Computed values

DFT (r2SCAN) gives vacant N site near the junction of Si$_{2}$N$_{2}$O with the (001) surface of Si (at a depth of 1.4 Å in amorphous Si$_{2}$N$_{2}$O from interface 1, 3-fold coordinated by Si) (remark: one site in one model; shallow levels aren't counted) a stable charge across the gap of Si of 1 e.